DFT results

Formula, Symmetry, Case, Method, Remark, Result
Cd1 S1 Te1 Zn1, "R3m, No. 160", -, r²SCAN, -, lattice thermal conductivity in its best direction at 300 K by the Boltzmann equation in r2SCAN 11.22 W/(m K)
Ag1 Cd2 Ga1 Te4, "I-42m, No. 121", -, r2SCAN+rVV10, -, lattice thermal conductivity in its best direction at 300 K by the Boltzmann equation in r2SCAN 2.10 W/(m K)
Cl1 Dy1 O3 Ti1, "C2/m, No. 12", -, r²SCAN, -, lattice thermal conductivity in its best direction at 300 K by the Boltzmann equation in r2SCAN 5.65 W/(m K)
chalcopyrite silver aluminum telluride, -, -, r2SCAN+rVV10, -, lattice thermal conductivity in its best direction at 300 K by the Boltzmann equation in r2SCAN 1.58 W/(m K)
Au4 O4 Sn1, "P4_2/n, No. 86", -, r²SCAN, -, lattice thermal conductivity in its best direction at 300 K by the Boltzmann equation in r2SCAN 0.99 W/(m K)
zirconia, "P4_2/nmc, No. 137", -, r²SCAN, -, lattice thermal conductivity in its best direction at 300 K by the Boltzmann equation in r2SCAN 6.00 W/(m K)
As4 Be1 Mg1 Sn2, "I-4, No. 82", -, r2SCAN+rVV10, -, lattice thermal conductivity in its best direction at 300 K by the Boltzmann equation in r2SCAN 16.46 W/(m K)
Cd1 Mg2 Se3, "Cmc2_1, No. 36", temperature: 300, r2SCAN+rVV10, -, lattice thermal conductivity in its best direction at 300 K by the Boltzmann equation in r2SCAN 6.24 W/(m K); mean lattice thermal conductivity with one isotope of each element at 300 K by the Boltzmann equation in r2SCAN 5.59 W/(m K); share of the heat-carrying phonons' scattering that is by four-phonon collisions in r2SCAN with dispersion forces at 300 K 16.8 %; free path beyond which half of the heat is carried at 300 K by the Boltzmann equation in r2SCAN 103.1 nm; lattice thermal conductivity along a at 300 K by the Boltzmann equation in r2SCAN 4.89 W/(m K); lattice thermal conductivity along b at 300 K by the Boltzmann equation in r2SCAN 5.12 W/(m K)
Ga2 Si1 Te1, "I-42d, No. 122", -, r²SCAN, -, lattice thermal conductivity in its best direction at 300 K by the Boltzmann equation in r2SCAN 12.23 W/(m K)
Ba6 O8 Th1, "Fm-3m, No. 225", -, r²SCAN, -, lattice thermal conductivity in its best direction at 300 K by the Boltzmann equation in r2SCAN 1.60 W/(m K)
CuGeAsTe, Pca21, temperature: 300, r2SCAN+rVV10, without scattering by electrons, lattice thermal conductivity in its best direction at 300 K by the Boltzmann equation in r2SCAN 7.43 W/(m K); mean lattice thermal conductivity with one isotope of each element at 300 K by the Boltzmann equation in r2SCAN 7.39 W/(m K); lattice thermal conductivity along a at 300 K by the Boltzmann equation in r2SCAN 6.94 W/(m K); lattice thermal conductivity along b at 300 K by the Boltzmann equation in r2SCAN 7.43 W/(m K); lattice thermal conductivity along c at 300 K by the Boltzmann equation in r2SCAN 7.40 W/(m K)
BeTe, F-43m, -, r²SCAN, -, lattice thermal conductivity in its best direction at 300 K by the Boltzmann equation in r2SCAN 77.62 W/(m K)
LuAuO2, R-3m, -, r²SCAN, -, lattice thermal conductivity in its best direction at 300 K by the Boltzmann equation in r2SCAN 8.86 W/(m K); rise in the lattice thermal conductivity in r2SCAN at 300 K with one isotope of each element 0.04 %
chalcopyrite silver gallium selenide, -, -, r2SCAN+rVV10, -, lattice thermal conductivity in its best direction at 300 K by the Boltzmann equation in r2SCAN 0.70 W/(m K); rise in the lattice thermal conductivity in r2SCAN with dispersion forces at 300 K with one isotope of each element 0.83 %
Ag1 In1 S4 Zn2, "I-4, No. 82", temperature: 300, r²SCAN, -, lattice thermal conductivity in its best direction at 300 K by the Boltzmann equation in r2SCAN 4.12 W/(m K); mean lattice thermal conductivity with one isotope of each element at 300 K by the Boltzmann equation in r2SCAN 3.87 W/(m K); share of the heat-carrying phonons' scattering that is by four-phonon collisions at 300 K by the Boltzmann equation in r2SCAN 28.3 %; free path beyond which half of the heat is carried at 300 K by the Boltzmann equation in r2SCAN 86.7 nm; lattice thermal conductivity along a at 300 K by the Boltzmann equation in r2SCAN 4.12 W/(m K); lattice thermal conductivity along b at 300 K by the Boltzmann equation in r2SCAN 4.12 W/(m K)
YAG (YAG), "Ia-3d, No. 230", -, r²SCAN, -, lattice thermal conductivity in its best direction at 300 K by the Boltzmann equation in r2SCAN 9.61 W/(m K)
Ga3 S21 Sc2 Y9, "R3, No. 146", temperature: 300, r²SCAN, -, lattice thermal conductivity in its best direction at 300 K by the Boltzmann equation in r2SCAN 1.87 W/(m K); mean lattice thermal conductivity with one isotope of each element at 300 K by the Boltzmann equation in r2SCAN 1.59 W/(m K); share of the heat-carrying phonons' scattering that is by four-phonon collisions at 300 K by the Boltzmann equation in r2SCAN 4.2 %; free path beyond which half of the heat is carried at 300 K by the Boltzmann equation in r2SCAN 54.1 nm; lattice thermal conductivity along a at 300 K by the Boltzmann equation in r2SCAN 1.46 W/(m K); lattice thermal conductivity along b at 300 K by the Boltzmann equation in r2SCAN 1.46 W/(m K)
half-Heusler ScNiSb, -, -, r²SCAN, -, lattice thermal conductivity in its best direction at 300 K by the Boltzmann equation in r2SCAN 14.39 W/(m K)
Al2 Mg1 N4 Si1, "Pmn2_1, No. 31", temperature: 300, r²SCAN, -, lattice thermal conductivity in its best direction at 300 K by the Boltzmann equation in r2SCAN 107.67 W/(m K); mean lattice thermal conductivity with one isotope of each element at 300 K by the Boltzmann equation in r2SCAN 108.34 W/(m K); share of the heat-carrying phonons' scattering that is by four-phonon collisions at 300 K by the Boltzmann equation in r2SCAN 2.0 %; free path beyond which half of the heat is carried at 300 K by the Boltzmann equation in r2SCAN 268.4 nm; lattice thermal conductivity along a at 300 K by the Boltzmann equation in r2SCAN 102.60 W/(m K); lattice thermal conductivity along b at 300 K by the Boltzmann equation in r2SCAN 100.79 W/(m K)
AgInTeSe, Cc, -, r2SCAN+rVV10, -, lattice thermal conductivity in its best direction at 300 K by the Boltzmann equation in r2SCAN 1.02 W/(m K)
calcite-type aluminum orthoborate, -, -, r²SCAN, -, lattice thermal conductivity in its best direction at 300 K by the Boltzmann equation in r2SCAN 45.19 W/(m K)
Ge1 La2 Mg1 O6, "R-3, No. 148", -, r²SCAN, -, lattice thermal conductivity in its best direction at 300 K by the Boltzmann equation in r2SCAN 3.69 W/(m K)
Al2Si4O10(O2), P-1, -, r2SCAN+rVV10, -, lattice thermal conductivity in its best direction at 300 K by the Boltzmann equation in r2SCAN 30.81 W/(m K)
Ga2 Se1 Si1, "I-42d, No. 122", -, r²SCAN, -, lattice thermal conductivity in its best direction at 300 K by the Boltzmann equation in r2SCAN 11.78 W/(m K)